Relaxed structures from a DFT study of these cases:
- the H-O pair (interstitial H and O off-centre on a vacant Ni site) in NiAl (Pm-3m); CsCl type structure, 108-site supercell
- interstitial H in NiAl (Pm-3m); CsCl type structure, 108-site supercell
- O off-centre on a vacant Ni site in NiAl (Pm-3m); CsCl type structure, 108-site supercell

They can include metastable forms, forms that only their symmetry keeps from distorting, and reference structures, such as a clean host or a free molecule. Many lattices were held, and may come from another functional. Learned potentials proposed many of the starting structures, and made any amorphous part.

A supercell with H in place of Al (53 Al, 1 H and 54 Ni atoms), relaxed in r2SCAN:
108
Lattice="8.5863 0 8.5863 0 8.5863 8.5863 -8.5863 0 8.5863" pbc="T T T"
Ni 0 2.863 2.862
Al -1.445 1.431 4.307
Al 1.431 1.431 4.293
Ni 2.869 0.007 5.731
Ni 5.717 0.007 5.731
Ni 0.004 2.865 5.721
Ni 2.869 2.855 5.731
Ni 0 5.724 5.723
Ni -5.657 0.067 5.792
Ni -2.93 0.067 5.792
Ni -2.93 2.795 5.792
H -4.293 1.431 7.155
Al -1.401 1.431 7.155
Al 1.43 1.431 7.155
Al 4.293 1.431 7.155
Al -1.445 4.279 7.155
Al 1.431 4.293 7.155
Ni -5.657 0.067 8.519
Ni -2.93 0.067 8.519
Ni -5.657 2.795 8.519
Ni -2.93 2.795 8.519
Ni 2.869 0.007 8.579
Ni 5.717 0.007 8.579
Ni 0.004 2.865 8.589
Ni 2.869 2.855 8.579
Ni 5.717 2.855 8.579
Ni -2.859 5.728 8.589
Ni 0 5.724 8.587
Ni 2.859 5.72 8.589
Ni -0.004 8.583 8.589
Al -7.141 1.431 10.004
Al -4.293 1.431 10.047
Al -1.445 1.431 10.004
Al 1.431 1.431 10.018
Al 4.293 1.431 10.018
Al 7.155 1.431 10.018
Al -4.293 4.279 10.004
Al -1.449 4.275 9.999
Al 1.43 4.295 10.019
Al 4.293 4.293 10.018
Al -1.43 7.154 10.019
Al 1.449 7.173 9.999
Ni 0 2.863 11.448
Ni 2.859 2.865 11.445
Ni 5.727 2.865 11.445
Ni -5.725 5.724 11.448
Ni -2.861 5.724 11.448
Ni 0 5.724 11.448
Ni 2.861 5.724 11.448
Ni 5.725 5.724 11.448
Ni -2.859 8.583 11.445
Ni 0 8.585 11.448
Ni -5.727 2.865 11.452
Ni -2.859 2.865 11.452
Ni 2.859 8.583 11.452
Al 4.293 1.431 12.85
Al -4.293 1.431 12.879
Al -1.431 1.431 12.879
Al 1.445 1.431 12.893
Al -7.157 4.295 12.878
Al -4.293 4.293 12.879
Al -1.43 4.295 12.878
Al 1.449 4.275 12.898
Al 4.293 4.279 12.893
Al 7.137 4.275 12.898
Al -4.293 7.169 12.893
Al -1.449 7.173 12.898
Al 1.43 7.154 12.878
Al 4.293 7.155 12.879
Ni -2.869 2.855 14.318
Ni -0.004 2.865 14.307
Ni -5.727 5.72 14.307
Ni -2.859 5.72 14.307
Ni 0 5.724 14.31
Ni 2.859 5.728 14.307
Ni 5.727 5.728 14.307
Ni 0.004 8.583 14.307
Ni 2.93 2.795 14.378
Al -1.43 1.431 15.742
Al 1.401 1.431 15.742
Al -4.293 4.294 15.742
Al -1.431 4.293 15.742
Al 1.445 4.279 15.742
Al 4.293 4.323 15.742
Al -4.293 7.126 15.742
Al -7.141 7.169 15.742
Al -1.445 7.169 15.742
Al 1.431 7.155 15.742
Al 4.293 7.154 15.742
Al 7.155 7.155 15.742
Ni -0.004 2.865 17.176
Ni -2.859 5.72 17.176
Ni 0 5.724 17.174
Ni 2.859 5.728 17.176
Ni 0.004 8.583 17.176
Al -1.43 4.295 18.605
Al 1.449 4.275 18.586
Al -4.293 7.169 18.59
Al -1.449 7.173 18.586
Al 1.43 7.154 18.605
Al 4.293 7.155 18.604
Ni 0 5.724 20.035
Ni -2.859 8.583 20.039
Ni 0 8.585 20.035
Ni 2.859 8.583 20.031
Al -1.43 7.154 21.464
Al 1.449 7.173 21.484
Ni -0.004 8.583 22.894

A supercell with H in place of Al (53 Al, 1 H and 54 Ni atoms), relaxed in r2SCAN:
108
Lattice="8.5863 0 8.5863 0 8.5863 8.5863 -8.5863 0 8.5863" pbc="T T T"
Ni -0.001 0 2.861
Al -1.436 1.431 4.297
Al 1.43 1.433 4.294
Ni -5.713 0.009 5.734
Ni -2.873 0.009 5.734
Ni -0.001 0.001 5.725
Ni 2.862 0.002 5.725
Ni -0.003 2.863 5.728
Ni 2.862 2.862 5.729
Ni 0 5.725 5.727
Al -1.455 1.427 7.147
Al 1.426 1.432 7.156
Al 4.293 1.432 7.156
Al -1.442 4.285 7.157
Al 1.429 4.292 7.159
H -4.293 2.03 8.174
Ni -5.668 2.822 8.55
Ni -2.918 2.822 8.55
Ni -5.725 0.002 8.581
Ni -2.861 0.002 8.581
Ni -0.001 0.005 8.585
Ni 2.864 0.009 8.587
Ni 5.723 0.009 8.587
Ni -0.011 2.858 8.584
Ni 2.87 2.861 8.587
Ni 5.716 2.861 8.587
Ni -0.006 5.722 8.585
Ni 2.862 5.721 8.585
Al -7.148 1.433 10.013
Al -4.293 1.409 10.047
Al -1.438 1.433 10.013
Al 1.429 1.434 10.017
Al 4.293 1.432 10.025
Al 7.157 1.434 10.017
Al -4.293 4.303 10.028
Al -1.446 4.284 10.008
Al 1.427 4.292 10.016
Al 4.293 4.295 10.019
Al -1.434 7.155 10.015
Al 1.434 7.159 10.008
Ni 0.001 0 11.447
Ni -8.582 2.863 11.447
Ni -5.718 2.861 11.45
Ni -2.869 2.861 11.45
Ni -0.005 2.863 11.447
Ni 2.861 2.862 11.449
Ni 5.725 2.862 11.449
Ni -0.006 5.724 11.447
Ni 2.86 5.726 11.447
Ni 2.864 0.003 11.451
Ni 5.722 0.003 11.451
Ni -2.86 5.729 11.453
Ni 2.856 8.58 11.45
Al -4.293 1.429 12.885
Al -1.43 1.433 12.881
Al 1.436 1.431 12.884
Al 4.293 1.434 12.915
Al -7.154 4.294 12.881
Al -4.293 4.295 12.884
Al -1.432 4.294 12.881
Al 1.434 4.289 12.883
Al 4.293 4.289 12.88
Al 7.153 4.289 12.883
Al -4.293 7.163 12.887
Al -1.439 7.165 12.89
Al 1.425 7.154 12.879
Al 4.293 7.156 12.879
Ni -2.862 0.002 14.311
Ni 0.002 0.001 14.312
Ni -2.862 2.862 14.315
Ni 0.003 2.863 14.314
Ni 2.86 2.862 14.305
Ni 5.726 2.862 14.305
Ni -5.723 5.726 14.316
Ni -2.863 5.726 14.316
Ni 0 5.725 14.313
Ni 2.859 5.727 14.306
Ni 5.728 5.727 14.306
Al -1.426 1.432 15.742
Al 1.455 1.427 15.733
Al -4.293 4.298 15.742
Al -1.429 4.292 15.745
Al 1.442 4.285 15.743
Al 4.293 4.291 15.716
Al -7.15 7.161 15.743
Al -4.293 7.187 15.744
Al -1.436 7.161 15.743
Al 1.433 7.157 15.744
Al 4.293 7.156 15.74
Al 7.153 7.157 15.744
Ni 0.001 0.005 17.171
Ni 0.011 2.858 17.17
Ni -2.862 5.721 17.171
Ni 0.006 5.722 17.171
Ni 2.872 5.719 17.169
Ni 5.714 5.719 17.169
Al -1.427 4.292 18.602
Al 1.446 4.284 18.595
Al -4.293 7.159 18.596
Al -1.434 7.159 18.595
Al 1.434 7.155 18.601
Al 4.293 7.159 18.604
Ni -2.86 5.726 20.033
Ni 0.006 5.724 20.033
Ni 2.86 5.729 20.039
Ni -2.855 8.58 20.037
Al -1.425 7.154 21.465
Al 1.439 7.165 21.476

A supercell with H in place of Ni (54 Al, 1 H and 53 Ni atoms), relaxed in r2SCAN:
108
Lattice="8.5863 0 8.5863 0 8.5863 8.5863 -8.5863 0 8.5863" pbc="T T T"
Ni -2.893 0 2.893
Ni -0.003 0 2.86
Ni 0.001 2.861 2.863
Al -1.426 1.44 4.285
Al 1.435 1.427 4.297
H -5.724 0 5.724
Ni -2.786 0 5.724
Ni -0.022 0 5.724
Ni 2.862 0 5.724
Ni -2.893 2.831 5.724
Ni -0.003 2.865 5.724
Al -4.335 1.389 7.114
Al -1.431 4.293 7.147
Al -1.426 1.44 7.164
Al 1.435 1.427 7.151
Al 4.289 1.427 7.151
Al 1.423 4.288 7.164
Ni -8.555 0 8.555
Ni -2.893 0 8.555
Ni -0.003 0 8.589
Ni 2.862 0 8.609
Ni 5.727 0 8.589
Ni -5.724 2.831 8.555
Ni -2.866 2.859 8.583
Ni 0.001 2.861 8.585
Ni 2.862 2.865 8.589
Ni 5.723 2.861 8.585
Ni 0.004 5.728 8.583
Ni -5.724 0 8.663
Al -7.164 1.44 10.023
Al -4.285 1.44 10.023
Al -1.431 1.423 10.017
Al 1.423 1.44 10.012
Al 4.302 1.44 10.012
Al 7.155 1.423 10.017
Al -4.301 4.293 10.017
Al -1.431 4.293 10.017
Al 1.439 4.293 10.017
Al 4.285 4.293 10.017
Al 1.423 7.147 10.023
Al -1.431 7.163 10.017
Ni -5.724 0 11.426
Ni -2.86 0 11.446
Ni 2.862 0 11.372
Ni -5.724 2.865 11.446
Ni -2.863 2.861 11.449
Ni 0.001 5.725 11.449
Ni 2.862 5.722 11.446
Ni 5.723 5.725 11.449
Ni 0.031 0 11.479
Ni 2.862 2.831 11.479
Ni 0.004 2.859 11.452
Ni 5.721 2.859 11.452
Ni -2.866 5.728 11.452
Ni -5.724 5.755 11.479
Al -4.297 1.427 12.884
Al -1.437 1.44 12.871
Al 1.473 1.389 12.921
Al 4.252 1.389 12.921
Al -7.164 4.288 12.871
Al -4.285 4.288 12.871
Al -1.431 4.293 12.887
Al 1.423 4.299 12.871
Al 4.302 4.299 12.871
Al 7.155 4.293 12.887
Al -1.426 7.147 12.871
Al -4.335 7.197 12.921
Al 1.435 7.159 12.884
Al 4.289 7.159 12.884
Ni -2.84 0 14.311
Ni -0.076 0 14.311
Ni 0.031 2.831 14.311
Ni -5.724 2.884 14.311
Ni -2.86 2.865 14.311
Ni 2.862 2.938 14.311
Ni -5.724 5.648 14.311
Ni -0.003 5.722 14.311
Ni 2.862 5.702 14.311
Ni 5.727 5.722 14.311
Ni -8.555 5.755 14.311
Ni -2.893 5.755 14.311
Al 1.473 1.389 15.7
Al -1.431 4.293 15.734
Al -7.114 7.197 15.7
Al -4.335 7.197 15.7
Al 1.435 7.159 15.737
Al 4.289 7.159 15.737
Al -1.437 1.44 15.75
Al -4.285 4.288 15.75
Al 1.423 4.299 15.75
Al 4.302 4.299 15.75
Al -1.426 7.147 15.75
Al 7.15 7.147 15.75
Ni -5.724 5.755 17.142
Ni 0.004 2.859 17.169
Ni -2.866 5.728 17.169
Ni 0.001 5.725 17.172
Ni 2.862 5.722 17.175
Ni 5.723 5.725 17.172
Al -1.431 4.293 18.604
Al 1.439 4.293 18.604
Al -4.285 7.147 18.609
Al 1.423 7.147 18.598
Al 4.302 7.147 18.598
Al -1.431 7.163 18.604
Ni 0.004 5.728 20.038
Al -1.437 7.147 21.457
Al 1.473 7.197 21.508

A supercell with interstitial H and O in place of Ni (54 Al, 1 H, 53 Ni and 1 O atoms), relaxed in r2SCAN:
109
Lattice="8.5863 0 8.5863 0 8.5863 8.5863 -8.5863 0 8.5863" pbc="T T T"
Ni -0.001 0 2.863
Ni 2.874 0 2.892
Ni -0.002 2.86 2.867
Al -1.439 1.423 4.297
Al 1.421 1.433 4.286
Ni 0.018 0 5.72
Ni 2.783 0 5.739
Ni 0.003 2.866 5.719
Ni -2.862 0 5.757
H 5.724 0 6.999
Al 1.431 4.293 7.146
Al -4.294 1.431 7.154
Al -1.431 1.431 7.154
Al 1.418 1.447 7.163
Al 4.268 1.456 7.156
Al -1.415 4.281 7.163
Ni 5.724 0 8.543
Ni -5.74 0 8.579
Ni -2.862 0 8.593
Ni 0.016 0 8.579
Ni 2.859 0 8.568
Ni -2.862 2.878 8.579
Ni 0.008 2.87 8.588
Ni 2.849 2.875 8.604
Ni 0.013 5.711 8.604
Ni 2.854 5.716 8.588
Al -7.156 1.427 10.023
Al 1.432 1.427 10.023
Al 4.29 1.434 10.014
Al 7.159 1.434 10.014
Al -4.32 1.458 9.992
Al -1.404 1.458 9.992
Al -4.289 4.294 10.023
Al -1.435 4.294 10.023
Al 1.431 4.293 10.038
Al 4.298 4.292 10.023
Al -1.428 7.152 10.014
Al 1.43 7.16 10.023
Ni -2.862 0 11.164
Ni 2.864 0 11.449
Ni 5.724 0 11.418
Ni 5.724 2.861 11.449
Ni -2.862 5.726 11.449
Ni -0.012 0 11.478
Ni -5.711 2.849 11.466
Ni -0.013 2.849 11.466
Ni -2.862 2.85 11.478
Ni 2.864 2.86 11.453
Ni -5.722 5.726 11.453
Ni -0.002 5.726 11.453
Ni 2.875 5.737 11.466
Ni 5.724 5.736 11.478
Al -4.251 1.389 12.928
Al -1.473 1.389 12.928
Al 1.441 1.433 12.873
Al 4.301 1.423 12.883
Al -7.155 4.293 12.881
Al -4.295 4.303 12.873
Al -1.429 4.303 12.873
Al 1.431 4.293 12.881
Al 4.291 4.283 12.873
Al 7.157 4.283 12.873
Al -4.285 7.163 12.883
Al -1.439 7.163 12.883
Al 1.421 7.153 12.873
Al 4.335 7.197 12.928
O -2.862 0 13.155
Ni 0.079 0 14.325
Ni 2.844 0 14.306
Ni -5.704 2.842 14.297
Ni -0.02 2.842 14.297
Ni -2.862 2.941 14.325
Ni 2.859 2.866 14.305
Ni 5.724 2.88 14.306
Ni 5.724 5.645 14.325
Ni -5.728 5.721 14.305
Ni -2.862 5.706 14.306
Ni 0.003 5.721 14.305
Ni 2.882 5.744 14.297
Al 1.444 1.447 15.75
Al -1.406 1.456 15.743
Al -4.309 4.306 15.75
Al -1.415 4.306 15.75
Al 1.431 4.293 15.732
Al 4.278 4.281 15.75
Al -7.143 7.14 15.75
Al 1.418 7.14 15.75
Al 4.268 7.13 15.743
Al 7.18 7.13 15.743
Al -4.294 7.155 15.74
Al -1.431 7.155 15.74
Ni 0.003 0 17.154
Ni -2.862 2.865 17.154
Ni 0.013 2.875 17.19
Ni 2.854 2.87 17.174
Ni -2.862 5.708 17.165
Ni 0.008 5.716 17.174
Ni 2.849 5.711 17.19
Ni 5.724 5.721 17.154
Al -1.435 4.292 18.61
Al 1.431 4.293 18.624
Al -4.32 7.128 18.579
Al -1.404 7.128 18.579
Al 1.432 7.16 18.61
Al 4.29 7.152 18.6
Ni -0.013 5.737 20.052
Al -1.473 7.197 21.514
Al 1.441 7.153 21.459
Ni -0.02 5.744 22.884

A supercell with interstitial H and O in place of Ni (54 Al, 1 H, 53 Ni and 1 O atoms), relaxed in r2SCAN:
109
Lattice="8.5863 0 8.5863 0 8.5863 8.5863 -8.5863 0 8.5863" pbc="T T T"
Ni 0.013 0 0.294
Ni -2.877 0 2.879
Ni 0.008 0 2.857
Al -1.429 1.43 4.3
Al 1.433 1.43 4.298
Ni -5.669 0 5.725
Ni -2.89 0 5.719
Ni 0.003 0 5.7
Ni 2.898 0 5.725
Ni 0.001 2.883 5.723
Ni 0.009 5.645 5.712
H 6.031 0 7.136
Al -1.426 1.421 7.15
Al 1.425 1.423 7.148
Al -4.288 1.437 7.16
Al 4.268 1.457 7.155
Al -1.437 4.277 7.16
Al 1.436 4.282 7.161
Ni -5.741 0 8.56
Ni -2.874 0 8.59
Ni 0.002 0 8.611
Ni 2.886 0 8.573
Ni -2.864 2.861 8.583
Ni 0 2.864 8.584
Ni 2.855 2.865 8.583
Ni 0.015 5.717 8.575
Ni 5.726 0 8.693
Al -4.296 1.432 10.01
Al -1.436 1.435 10.007
Al 1.437 1.431 10.009
Al 4.28 1.44 10.03
Al -7.124 1.462 10.047
Al -4.293 4.299 10.006
Al -1.429 4.29 10.015
Al 1.43 4.284 10.018
Al 4.294 4.287 10.006
Al 1.463 7.124 10.047
Al 7.143 1.472 10.059
Al -1.444 7.115 10.059
Ni -2.862 0 11.448
Ni 0 0 11.421
Ni -5.72 2.881 11.448
Ni -2.866 2.87 11.434
Ni 2.858 2.86 11.448
Ni 2.866 5.705 11.448
Ni -5.709 0 11.457
Ni 2.848 0 11.467
Ni 0.001 2.852 11.457
Ni 5.718 2.868 11.456
Ni -2.868 5.718 11.456
Ni 0.005 5.704 11.462
Al -1.409 1.423 12.867
Al 1.406 1.409 12.889
Al 4.293 1.442 12.877
Al -4.312 1.462 12.854
Al -7.144 4.291 12.869
Al -4.292 4.297 12.889
Al -1.445 4.297 12.871
Al 1.443 4.295 12.869
Al 4.294 4.289 12.889
Al 7.142 4.289 12.871
Al -4.294 7.145 12.877
Al 4.274 7.124 12.854
Al -1.429 7.157 12.886
Al 1.433 7.156 12.884
Ni -2.949 0 14.183
Ni -2.831 2.829 14.311
Ni 2.83 2.836 14.312
Ni -5.732 2.875 14.306
Ni 0.009 2.942 14.299
Ni 5.722 2.862 14.31
Ni -2.864 5.725 14.31
Ni 0.001 5.703 14.309
Ni 2.855 5.711 14.306
Ni -5.756 5.751 14.312
Ni 5.755 5.758 14.311
O -0.097 0 15.491
Al 1.389 1.387 15.702
Al -1.353 1.461 15.704
Al -4.291 4.294 15.733
Al -1.437 4.309 15.746
Al 1.436 4.304 15.747
Al 4.295 4.293 15.733
Al -4.288 7.15 15.747
Al 4.268 7.13 15.741
Al 7.234 7.125 15.704
Al -7.197 7.2 15.702
Al -1.426 7.165 15.736
Al 1.425 7.164 15.735
Ni -2.849 2.845 17.154
Ni 0.015 2.869 17.161
Ni 2.852 2.86 17.16
Ni -5.735 5.727 17.16
Ni -2.864 5.725 17.169
Ni 0 5.722 17.17
Ni 2.855 5.721 17.169
Ni 5.738 5.742 17.154
Al -1.429 4.296 18.601
Al 1.43 4.303 18.604
Al 4.28 7.147 18.616
Al -4.296 7.154 18.597
Al -1.436 7.152 18.594
Al 1.437 7.155 18.595
Ni 0.005 2.882 20.048
Ni -2.866 5.717 20.021
Ni 0.001 5.734 20.043
Ni 2.858 5.727 20.035
Al -1.409 7.164 21.454
Al 1.406 7.178 21.476

A supercell with interstitial H and O in place of Ni (54 Al, 1 H, 53 Ni and 1 O atoms), relaxed in r2SCAN:
109
Lattice="8.5863 0 8.5863 0 8.5863 8.5863 -8.5863 0 8.5863" pbc="T T T"
Al -1.43 1.432 4.298
Al 1.431 1.432 4.297
Ni -0.003 2.859 5.704
Al -4.282 1.424 7.16
Al -1.427 1.435 7.151
Al 1.424 1.436 7.151
Al 4.266 1.445 7.162
Al -1.426 4.286 7.151
Al 1.425 4.287 7.15
Ni -5.733 0.01 8.572
Ni -2.86 0.002 8.594
Ni -2.865 2.864 8.585
Ni 0.001 2.863 8.613
Ni 2.862 2.871 8.584
Ni 0.008 5.724 8.584
Al -7.129 1.401 10.042
Al -4.292 1.436 10.013
Al -1.432 1.431 10.01
Al 1.438 1.428 10.011
Al 4.275 1.448 10.032
Al -4.291 4.291 10.015
Al -1.434 4.3 10.011
Al 1.437 4.299 10.01
Al 4.294 4.29 10.012
Al -1.414 7.137 10.032
Al 1.427 7.156 10.012
Al 7.137 1.412 10.062
Ni -2.86 0.002 11.433
Ni 0.008 2.87 11.422
Ni -2.864 5.719 11.446
Ni 2.861 5.723 11.434
Ni 5.719 5.727 11.449
Ni 2.865 8.581 11.449
Ni 0.006 0.01 11.459
Ni -5.715 2.867 11.451
Ni -2.852 2.868 11.459
Ni 2.85 2.868 11.469
Ni 5.707 2.866 11.461
Ni -5.727 5.721 11.463
Ni 0.006 5.713 11.469
Ni -2.873 8.575 11.459
Ni 0.004 8.569 11.461
Al -4.312 1.435 12.855
Al 4.296 1.42 12.874
Al -1.393 1.469 12.867
Al 1.413 1.451 12.886
Al -7.159 4.289 12.885
Al -4.296 4.303 12.874
Al -1.411 4.275 12.886
Al 1.412 4.274 12.885
Al 4.299 4.308 12.872
Al 7.156 4.293 12.884
Al 4.282 7.144 12.873
Al -4.297 7.152 12.892
Al -1.442 7.158 12.874
Al 1.446 7.161 12.872
Ni -2.83 0.032 14.164
Ni 2.831 0.032 14.309
Ni -5.709 2.868 14.31
Ni -2.93 2.855 14.307
Ni 2.94 2.864 14.305
Ni 5.706 2.863 14.309
Ni -5.725 5.724 14.312
Ni -2.83 5.693 14.309
Ni 2.822 5.685 14.306
Ni 5.722 5.733 14.316
Ni 0.002 5.802 14.305
Ni -2.864 8.585 14.298
Ni 0.001 8.568 14.309
Ni 2.871 8.584 14.316
O 0.023 2.885 15.476
Al -1.361 1.502 15.682
Al 1.396 1.471 15.7
Al -4.297 4.3 15.746
Al -1.391 4.258 15.7
Al 1.391 4.253 15.7
Al 4.304 4.295 15.746
Al 4.265 7.127 15.734
Al 7.17 7.128 15.748
Al -7.149 7.151 15.746
Al -4.291 7.158 15.732
Al -1.438 7.167 15.746
Al 1.433 7.166 15.746
H 5.718 8.58 15.739
Ni -0.011 0.014 17.144
Ni -2.848 2.852 17.144
Ni 2.858 2.863 17.149
Ni 0.001 5.721 17.149
Ni -5.724 5.724 17.165
Ni -2.852 5.716 17.159
Ni 2.838 5.7 17.162
Ni 5.722 5.73 17.163
Ni 0.002 8.584 17.172
Ni 2.868 8.584 17.163
Ni 5.718 8.58 17.309
Ni -0.004 2.858 17.462
Al -1.461 4.32 18.628
Al 1.455 4.317 18.628
Al 4.272 7.134 18.614
Al -4.293 7.155 18.591
Al -1.426 7.157 18.599
Al 1.429 7.158 18.602
Ni 0.002 2.864 20.031
Ni 0.004 5.734 20.037
Ni 2.857 8.585 20.032
Al -1.427 7.136 21.442
Al 1.441 7.152 21.46
Ni 0.006 5.74 22.896
Ni -0.007 8.519 22.893

A supercell with interstitial H and O in place of Ni (54 Al, 1 H, 53 Ni and 1 O atoms), relaxed in r2SCAN:
109
Lattice="8.5863 0 8.5863 0 8.5863 8.5863 -8.5863 0 8.5863" pbc="T T T"
Ni -2.857 0 2.863
Ni 0.019 0 2.87
Al -1.426 1.425 4.303
Al 1.438 1.444 4.281
H 4.312 0 5.457
Ni -2.876 0 5.702
Ni 0.052 0 5.725
Ni 2.822 0 5.739
Ni 0.005 2.859 5.724
O 5.767 0 6.951
Al -4.287 1.428 7.149
Al -1.432 1.421 7.145
Al 4.341 1.416 7.147
Al 1.427 4.295 7.146
Al 1.431 1.442 7.166
Al -1.425 4.285 7.157
Ni -5.731 0 8.573
Ni -2.862 0 8.603
Ni 0.008 0 8.579
Ni 2.876 0 8.575
Ni -2.858 2.868 8.582
Ni -0.001 2.861 8.58
Ni 2.87 2.86 8.581
Ni -2.854 5.719 8.576
Ni -0.014 5.738 8.568
Ni 2.86 5.722 8.58
Ni 5.702 0 8.906
Al -7.157 1.434 10.009
Al -4.297 1.438 10.001
Al -1.426 1.433 10.007
Al 1.426 1.428 10.017
Al 7.185 1.458 10.046
Al -4.29 4.29 10.016
Al -1.426 4.291 10.015
Al 1.423 4.292 10.006
Al 4.296 4.296 10.016
Al -1.401 7.128 10.046
Al 1.429 7.152 10.009
Al 4.261 1.467 10.059
Ni -5.727 0 11.412
Ni -2.869 0 11.409
Ni -5.733 2.871 11.431
Ni -0.004 2.859 11.444
Ni 2.854 5.715 11.431
Ni -0.018 0 11.466
Ni 2.841 0 11.458
Ni -8.58 2.867 11.458
Ni -2.851 2.864 11.451
Ni 2.848 2.873 11.456
Ni 5.732 2.88 11.46
Ni -5.738 5.713 11.456
Ni -2.855 5.706 11.46
Ni 0.007 5.719 11.458
Al -4.285 1.454 12.837
Al 4.301 7.132 12.837
Al -1.461 1.41 12.885
Al 1.433 1.442 12.872
Al 4.292 1.432 12.883
Al -7.16 4.295 12.89
Al -4.304 4.304 12.871
Al -1.418 4.296 12.876
Al 1.427 4.291 12.89
Al 4.282 4.282 12.871
Al 7.168 4.29 12.876
Al 1.438 7.142 12.867
Al -4.294 7.154 12.883
Al -1.426 7.162 12.889
Ni 0.069 0 14.3
Ni 2.841 0 14.317
Ni -0.037 2.826 14.308
Ni -5.694 2.853 14.314
Ni -2.873 2.931 14.307
Ni 2.86 2.865 14.312
Ni 5.729 2.881 14.313
Ni -5.726 5.722 14.312
Ni -2.857 5.705 14.313
Ni 0.005 5.727 14.311
Ni 2.892 5.733 14.314
Ni 5.714 5.655 14.307
Ni 8.549 5.76 14.308
Al -1.471 1.392 15.704
Al 1.437 1.438 15.743
Al -4.297 4.305 15.749
Al -1.425 4.301 15.743
Al 1.427 4.291 15.733
Al 4.289 4.281 15.749
Al -7.15 7.149 15.743
Al -4.287 7.158 15.735
Al -1.432 7.166 15.731
Al 4.341 7.17 15.734
Al 7.116 7.194 15.704
Al 1.431 7.145 15.752
Ni 0.005 0 17.15
Ni -0.014 2.848 17.154
Ni -2.854 2.867 17.163
Ni 2.86 2.865 17.167
Ni -2.858 5.719 17.168
Ni -0.001 5.726 17.167
Ni 2.87 5.726 17.167
Al -1.426 4.295 18.601
Al 1.423 4.294 18.593
Al -4.297 7.149 18.587
Al 4.261 7.119 18.645
Al -1.426 7.153 18.593
Al 1.426 7.158 18.603
Ni -2.851 5.722 20.037
Ni -0.004 5.727 20.03
Al 1.433 7.144 21.459
Al -1.461 7.176 21.471
